β-Ga₂O₃ (C2/m), F(O)-N(O), q = 0, 3-fold and 4-fold coordinated O sites, host O–Ga bond lengths 1.84–1.94 Å and 1.87–2.07 Å, respectively | r²SCAN (remark: such values missed their lab check) | O 1s binding-energy shift from the defect-free crystal in the initial-state approximation (average of 2 atoms 2.5 Å from the defect center) -0.27 eV | O 1s binding-energy shift from the defect-free crystal in the initial-state approximation (average of 2 atoms 2.6 Å from the defect center) -0.02 eV | initial-state chemical shift of the oxygen 1s binding energy with respect to the defect-free host, averaged over 2 atoms 3.8 Å from the defect centre (3rd of 3 environments at that distance in descending order of value) -0.14 eV | O 1s BE(defective) − BE(pristine), initial state only, single atom, 2nd highest value of 3 kinds of site at 3.8 Å from the defect centre 0.00 eV | oxygen 1s initial-state chemical shift in binding energy, referenced to the perfect host and averaged over the 2 atoms in the highest-valued of 3 distinct sets located 3.8 Å from the centre of the defect 0.23 eV | initial-state chemical shift of the oxygen 1s binding energy for one atom 4.4 Å from the centre of the defect, referenced to the perfect lattice 0.20 eV
sapphire (Al₂O₃), N(O)-N(O), charge state 0 | r²SCAN (remark: such values missed their lab check) | initial-state chemical shift of the oxygen 1s binding energy for one atom 2.4 Å from the centre of the defect, referenced to the perfect lattice -0.59 eV | O 1s binding-energy shift from the defect-free crystal in the initial-state approximation (average of 2 atoms 2.5 Å from the defect center) -0.28 eV | initial-state chemical shift of the oxygen 1s binding energy for one atom 2.6 Å from the centre of the defect, referenced to the perfect lattice -0.19 eV | initial-state chemical shift of the oxygen 1s binding energy for one atom 3.0 Å from the centre of the defect, referenced to the perfect lattice 0.14 eV | initial-state chemical shift of the oxygen 1s binding energy for one atom 3.2 Å from the centre of the defect, referenced to the perfect lattice -0.11 eV | initial-state chemical shift of the oxygen 1s binding energy for one atom 3.5 Å from the centre of the defect, referenced to the perfect lattice 0.11 eV
alpha-quartz SiO2 (P3221), interstitial O next to interstitial O, charge -2 | r²SCAN (remark: such values missed their lab check) | initial-state O 1s BE shift vs. pristine bulk (one atom at 3.5 Å from the defect center, highest-valued of 3 distinct environments there) -1.60 eV | initial-state chemical shift of the oxygen 1s binding energy for one atom 4.7 Å from the centre of the defect, referenced to the perfect lattice -2.74 eV
ordered Hf₀.₅Zr₀.₅O₂ (Pc), Ge(Hf), -2 charge state, polar o-phase, Hf and Zr ordered on alternate (001) planes | r²SCAN (remark: such values missed their lab check) | O 1s BE shift vs. defect-free bulk in the initial-state approximation (single atom 2.7 Å from the defect centre, higher-valued of 2 environments at this distance) -0.68 eV | initial-state chemical shift of the oxygen 1s binding energy for one atom 3.2 Å from the centre of the defect, referenced to the perfect lattice -0.27 eV | initial-state chemical shift of the oxygen 1s binding energy for one atom 3.4 Å from the centre of the defect, referenced to the perfect lattice -0.27 eV